When the Na₈As₂Se(401) surface (C2/m) is calculated with r2SCAN+rVV10, the surface energy σ is 0.38 J/m2.